When IrSn on Si(111) is calculated with r²SCAN with HSE06 band edges (remark: this method failed its lab check), the electron barrier is 0.55 eV and the hole barrier is 0.57 eV.
When Cmcm ScSi(111) on Pa-3 ZnSe2(110) is calculated with r²SCAN+rVV10 with HSE06 band edges (remark: this method failed a lab check: a barrier's change between two metals on one substrate), the electron barrier is 0.64 eV and the hole barrier is 1.01 eV.
We ran r²SCAN+rVV10 with HSE06 band edges on Sn (100) on top of zircon-structured ZrSiO4 (101) and found that its electron barrier is 2.52 eV.
Measurements on Au on ZrO2 find a Schottky barrier for electrons of 3.5 eV (ALD film on (100) Si, internal photoemission). When Au (111) on top of ZrO2 (001) (baddeleyite type) is calculated with r²SCAN+rVV10 with HSE06 band edges, the electron barrier is 1.75 eV.
We ran r²SCAN+rVV10 with HSE06 band edges on a hexagonal Zr (10-10)/4H SiC (11-20) stack (remark: this method failed a lab check: a barrier's change between two metals on one substrate) and found that its electron barrier is 1.55 eV and its hole barrier is 1.59 eV.
We ran r²SCAN with HSE06 band edges on a Na/InGaP2 (110) stack (remark: this method failed a lab check: a barrier's change between two contacts on one III–V crystal; this method failed a lab check: a barrier's change between two nitrides or other such compounds on Si or Ge) and found that its electron barrier is 0.55 eV and its hole barrier is 1.18 eV.
When a monolayer MoTe2 channel with an amorphous Al0.7Sc0.3O1.5 dielectric is calculated with r²SCAN with hybrid band edges (remark: a learned potential made the glass; this method failed its lab check), the electron barrier is 1.855 eV and the hole barrier is 3.55 eV.
When a VSi2/ZnS (110) stack is calculated with r²SCAN with HSE06 band edges (remark: this method failed a lab check: a barrier's change between two contacts on one III–V crystal; this method failed a lab check: a barrier's change between two nitrides or other such compounds on Si or Ge), the electron barrier is 1.80 eV and the hole barrier is 1.56 eV.
We ran r²SCAN+rVV10 with HSE06 band edges on the TaN (110)/monolayer MoS2 junction (remark: this method failed a lab check: a barrier's change between two contacts, against spectra) and found that its electron barrier is 0.565 eV and its hole barrier is 1.513 eV.
We ran r²SCAN with HSE06 band edges on a TiPt3/Si (110) stack (remark: this method failed its lab check) and found that its electron barrier is 0.73 eV and its hole barrier is 0.39 eV.
We ran r²SCAN+rVV10 with HSE06 band edges on Cmcm TiSi2(010) on Pca21 ZrO2(100) (remark: this method failed a lab check: a barrier's change between two metals on one substrate) and found that its electron barrier is 0.87 eV and its hole barrier is 4.63 eV.
When a Rh3Te2/Si (110) stack is calculated with r²SCAN with HSE06 band edges (remark: this method failed its lab check), the electron barrier is 0.62 eV and the hole barrier is 0.50 eV.
We ran r²SCAN+rVV10 with HSE06 band edges on the PdTe2/monolayer WSSe (Se side down) junction (remark: this method failed a lab check: a barrier's change between two contacts, against spectra) and found that its electron barrier is 1.365 eV and its hole barrier is 0.565 eV.
In the lab, Ag on Si shows a Schottky barrier for electrons of 0.78 eV (300 K, typical value, clean interface, zero field) and a Schottky barrier for holes of 0.54 eV (single crystal, (111) face, p-type, substrate heated during metal deposition, I-V). We ran r²SCAN with HSE06 band edges on an Ag/Si (100) stack and found that its electron barrier is 0.67 eV and its hole barrier is 0.45 eV.
We ran r²SCAN with HSE06 band edges on a Ru2Si/4H-SiC (000-1) stack (remark: this method failed its lab check) and found that its electron barrier is 1.28 eV and its hole barrier is 1.86 eV.
We ran r²SCAN with HSE06 band edges on a NbCrN/c-BN (110) stack (remark: this method failed its lab check) and found that its electron barrier is 3.13 eV and its hole barrier is 2.66 eV.
We ran r²SCAN with HSE06 band edges on a ZrGa/AlN (000-1) stack (remark: this method failed its lab check) and found that its electron barrier is 2.73 eV and its hole barrier is 2.87 eV.
When an AuCu/6H-SiC (000-1) stack is calculated with r²SCAN with HSE06 band edges (remark: this method failed its lab check), the electron barrier is 0.94 eV and the hole barrier is 1.97 eV.
We ran r²SCAN with HSE06 band edges on a Sr5Si3/Si (100) stack, with segregated Se (remark: this method failed its lab check) and found that its electron barrier is 0.23 eV and its hole barrier is 0.89 eV.
When Sr(111) on C(110) (diamond structure) is calculated with r²SCAN+rVV10 with HSE06 band edges, the electron barrier is 3.97 eV.
We ran r²SCAN with HSE06 band edges on a Pd2Si/InAs (100) stack (remark: this method failed a lab check: a barrier's change between two contacts on one III–V crystal; this method failed a lab check: a barrier's change between two nitrides or other such compounds on Si or Ge) and found that its electron barrier is -0.40 eV and its hole barrier is 0.65 eV.
When Fe (110) on top of HfO2 (001) (baddeleyite type) is calculated with r²SCAN+rVV10 with HSE06 band edges, the electron barrier is 1.65 eV.
When a Ti5Ge3/AlGaN2 (10-10) stack is calculated with r²SCAN with HSE06 band edges (remark: this method failed its lab check), the electron barrier is 1.68 eV and the hole barrier is 2.50 eV.
When a face-centered cubic Al (110)/orthorhombic V2MoO8 (010) stack is calculated with r²SCAN+rVV10 with HSE06 band edges (remark: this method failed a lab check: a barrier's change between two metals on one substrate), the electron barrier is -0.19 eV and the hole barrier is 2.14 eV.